DFT results

Within PET-MAD, a (110)-oriented surface of ZnBa4O in #129 is found to have a MLIP molecular adsorption energy of NH3 (MLIP-relaxed structures) of -0.55 eV. A (001)-oriented surface of Y4ON in #11 was studied in PET-MAD, where its MLIP molecular adsorption energy of NH3 (MLIP-relaxed structures) equals -1.02 eV.